Calculated properties

HfF$_{4}$ surface with (100) orientation, reaction Hf* + 4 F* + iPrOH(g) → Hf vacancy + HfF3(OiPr)(g) + HF(g) at a top Hf atom (originally bonded to 6 F), 1.52 nm² cell | RPBE//r2SCAN+rVV10 (remark: r2SCAN+rVV10 missed its lab check on which materials etch) | overall reaction energy per atom removed 1.22 eV